First-principles data

Task: estimate the r2SCAN+rVV10 result for the reaction P-O + CH3OH → P-OCH3 + H-O of one molecule with one P-O bond in borophosphosilicate glass (BPSG) with 3 B and 2 P atoms per 14 Si atoms (Si28B6P4O75 cell) (transition state of attack on P bonded to 4 O at one representative 1.57 Å bond, leaving O bonded to 1 P and 1 Si, 163° bond angle at that O) (remark: the glass is a bond-switching model; other bonds change too; the highest of 2 saddles; the H passes by way of another atom; a higher saddle may lie on the way).
Answer: internuclear distance r between the attacked phosphorus and the leaving oxygen 2.40 Å, distance from the molecule-derived O to the attacked P site 1.54 Å, distance between the O of the molecule and the transferred H 2.77 Å and internuclear distance r from the migrating H to the leaving-group O 1.69 Å